Computed values

orthorhombic MoN (Pnma), C_{i}, most stable, C-for-N kick-out, C surrounded by 6 Mo, host N relaxed off lattice sites by r²SCAN => minimum C-Mo distance 2.13 Å, C–vacancy distance (vacancy on the nearest ideal N site) 0.07 Å
cubic Mo (Im-3m), W_Mo + C_i defect complex, 108-site supercell, pair separation 3.54 Å, 2 common host neighbors, C coordinated by 6 Mo by r²SCAN => minimum C-Mo distance 1.95 Å